{"compound": "BeCd3S2Se2", "space_group": "P3m1", "method": "HSE06@PBE", "calculated minimum direct band gap [eV]": 1.811}
{"compound": "Cs2AgAlH6", "space_group": "Fm-3m", "method": "GGA-PBEsol", "remark": "without LO-TO splitting", "highest-frequency Γ mode without LO–TO splitting [1/cm]": 1164}